We ran optB88-vdW on Nb5Sn (space group Cmmm) and found that its cell volume per atom is 19 Å³/atom.

When ordered Mg0.25Cd0.75S0.5Se0.5 (space group R3m) is calculated with PET-OMat-S (machine-learned potential), the cell volume per atom is 27 Å³/atom.

When Nb11Ta (space group Cmmm) is calculated with MACE-MPA-0 (machine-learned potential) (remark: doubtful: it relaxed to a cell whose proportions differ from the given one's by over 8%), the cell volume per atom is 18 Å³/atom.

When ordered SrS0.2Se0.8 (space group Immm) is calculated with HSE, the cell volume per atom is 30 Å³/atom.

When AgPbBi2Te4 (space group P2/m) (at 2 GPa) is calculated with rMS-RPBEl, the cell volume per atom is 30 Å³/atom.

When C16H14IN3Te2 (space group P1) is calculated with rVV10, the cell volume per atom is 12 Å³/atom.

We ran PET-OMat-S (machine-learned potential) on GaB4As3PSb (space group P1) (at 12 GPa) and found that its cell volume per atom is 15 Å³/atom.

When IrRu7 (space group Fm-3m) is calculated with optB88-vdW, the cell volume per atom is 14 Å³/atom.